Computed values

| formula | space group | method | formation energy [eV per atom] |
|---|---|---|---|
| AgIn2S3I | Cm | HSE06 | -0.61 |
| KLiHgTe2 | I-4m2 | HSE06 | -0.86 |
| TiPtPd2 | Cmcm | SevenNet-0 (machine-learned potential) | -0.76 |
| Cs2NaAlBrF5 | I4mm | r2SCAN | -3.08 |